Computed values

* Sc3Rh2Zn in P4/mmm: DFT-r2SCAN nearest neighbours (Sc–Rh) 2.77 Å, nearest neighbours (Sc–Zn) 2.88 Å
* PbSe in Cmcm: r2SCAN shifted to the HSE06 gap + spin-orbit coupling calculated onset above band gap 0.06 eV, onset of direct absorption at 10 per μm 1.37 eV, direct absorption at 589 nm 37 per μm, efficiency of an ideal solar cell 0.5 μm thick by direct absorption 26.1 %
* LuCuZrS4 in Imma: DFT-r2SCAN quadrupole coupling size (Cu) 3.98 MHz, highest NQR line (Cu) 2.27 MHz, field gradient Vzz (Zr) -3.22 ×10²¹ V/m², field gradient's asymmetry (Zr) 0.56, quadrupole coupling size (Zr) 13.7 MHz, highest NQR line (Zr) 3.90 MHz
* BaCa2Pt2 in I4/mmm: DFT-r2SCAN volume 28 Å³/atom
* ZrVRu in Imma: DFT-r2SCAN calculated band gap 0.0 eV
* Ce3Os in Pnma: DFT-r2SCAN net moment 0.9 μB/atom
* K3Tl3VBr8 in R-3m: r2SCAN+U+rVV10 mean electron mass 2.70 m_e
* Ca2Ni4SnSi in P-3m1: DFT-r2SCAN absorption of a small sphere in water (400 to 700 nm) 28 μm²/μm³, absorption of a small sphere in water (700 to 1350 nm) 7.1 μm²/μm³